Computed values

Task: estimate the PET-OMat-S (machine-learned potential) result for rhombohedral AgLiCl2 [R-3m, No. 166].
Answer: heat of formation -1.24 eV/atom

Q: What does GGA-PBEsol give for cubic Sr2TiBiO6 [Fm-3m, No. 225]?
A: The heat of formation is -2.48 eV/atom.

Task: estimate the revTPSS result for HfSiCSn [Pmm2] (remark: doubtful: it includes the strain energy of another functional's geometry).
Answer: heat of formation 0.34 eV/atom

Task: estimate the GGA-PBEsol result for tetragonal ordered BeTe0.5S0.5 [P-4m2, No. 115] (remark: doubtful: it includes the strain energy of another functional's geometry).
Answer: heat of formation -0.64 eV/atom

Q: What does DFT-LDA give for tetragonal LaScAl2O6 [I-42m, No. 121] (remark: doubtful: it includes the strain energy of another functional's geometry)?
A: The heat of formation is -3.55 eV/atom.

Task: estimate the PBE+U result for Gd3Ni7P4 [C2/m].
Answer: heat of formation -0.85 eV/atom

Task: estimate the GGA-PBE result for monoclinic InGa5PAs5 [Cm, No. 8].
Answer: heat of formation -0.31 eV/atom

Task: estimate the r²SCAN result for cubic lead hafnate [Pm-3m, No. 221] (remark: doubtful: it includes the strain energy of another functional's geometry).
Answer: heat of formation -2.83 eV/atom

Q: What does PET-MAD-S 1.6 (machine-learned potential) give for monoclinic ordered Ge0.4Si0.6 [Cm, No. 8]?
A: The heat of formation is 0.00 eV/atom.

Q: What does r²SCAN give for cubic CeZr3 [Pm-3m, No. 221]?
A: The heat of formation is 0.13 eV/atom.

Q: What does DFT-LDA give for trigonal LaAlO3 (lanthanum aluminate) [P3m1, No. 156]?
A: The heat of formation is -3.10 eV/atom.
In the lab, La2Al2O6 (R-3c) shows a formation enthalpy of -3588 kJ/mol (298 K).

Task: estimate the LAK result for tetragonal KBiHf2Se6 [P4/mmm, No. 123] (remark: doubtful: it includes the strain energy of another functional's geometry).
Answer: heat of formation -0.87 eV/atom

Task: estimate the DFT-LDA result for hexagonal BaVS3 (barium vanadium sulfide) [P63/mmc, No. 194].
Answer: heat of formation -1.57 eV/atom

Task: estimate the PBE+U result for triclinic Zn2BiVO6 [P-1, No. 2].
Answer: heat of formation -1.99 eV/atom

Task: estimate the GGA-PBE result for CrFe2B3 [Amm2] (remark: doubtful: it includes the strain energy of another functional's geometry).
Answer: heat of formation -0.39 eV/atom

Task: estimate the GGA-PBE result for cubic Cu2NiAg [F-43m, No. 216].
Answer: heat of formation 0.17 eV/atom

Task: estimate the GGA-PBEsol result for monoclinic Sc3Al2BN6 [Cm, No. 8].
Answer: heat of formation -1.35 eV/atom

Q: What does DFT-LDA give for monoclinic CoNi2Mn [P2/m, No. 10] (remark: doubtful)?
A: The heat of formation is 0.06 eV/atom.

Task: estimate the GGA-PBEsol result for tetragonal BaCaTi2O6 [P4/mmm, No. 123].
Answer: heat of formation -3.23 eV/atom

Q: What does GGA-PBEsol give for rhombohedral Ga3Al2P3As2 [R3m, No. 160]?
A: The heat of formation is -0.42 eV/atom.

Q: What does rev-vdW-DF2 give for SnGe3Se4 [Pm]?
A: The heat of formation is -0.30 eV/atom.

Q: What does GGA-PBEsol give for orthorhombic Ag6AlBi [Pmm2, No. 25] (remark: doubtful: it includes the strain energy of another functional's geometry)?
A: The heat of formation is 0.02 eV/atom.

Q: What does MACE-MPA-0 (machine-learned potential) give for hexagonal CrP (chromium phosphide) [P63/mmc, No. 194]?
A: The heat of formation is -0.12 eV/atom.
Experiment gives CrP (Pnma) a formation enthalpy of -0.5529 eV/atom (298 K, relative to red phosphorus).

Task: estimate the PET-OMAD-S (machine-learned potential) result for tetragonal In2AlAs3 [I-4m2, No. 119].
Answer: heat of formation -0.26 eV/atom

Q: What does PBE+U give for orthorhombic GdFeB4 [Pbam, No. 55]?
A: The heat of formation is -0.55 eV/atom.

Task: estimate the PET-MAD-S 1.6 (machine-learned potential) result for orthorhombic PbGe7 [Amm2, No. 38].
Answer: heat of formation 0.10 eV/atom

Q: What does optB88-vdW give for trigonal TaSn2S5Se [P3m1, No. 156] (remark: doubtful: it includes the strain energy of another functional's geometry)?
A: The heat of formation is -0.61 eV/atom.

Task: estimate the GGA-PBEsol result for monoclinic ordered Ge0.75Si0.25O2 [C2/m, No. 12].
Answer: heat of formation -2.03 eV/atom

Q: What does PET-OMat-S (machine-learned potential) give for monoclinic KInP2S7 [C2, No. 5]?
A: The heat of formation is -0.53 eV/atom.

Task: estimate the GGA-PBEsol result for cubic Hf3Cu [Pm-3m, No. 221].
Answer: heat of formation 0.07 eV/atom

Task: estimate the PBE+D3(BJ) result for NiAs-type molybdenum mononitride [P63/mmc, No. 194].
Answer: heat of formation -0.52 eV/atom
Experimentally, MoN (phase not stated) has a formation enthalpy of -17 kcal/mol.

Task: estimate the PBE+U result for orthorhombic RbIn2CoF10 [Pmma, No. 51].
Answer: heat of formation -2.70 eV/atom